In₄CuCo₂ (C2/m, monoclinic) was studied in r2SCAN meta-GGA, where its mean distance between the In site and its first-shell neighbors equals 2.949 Å.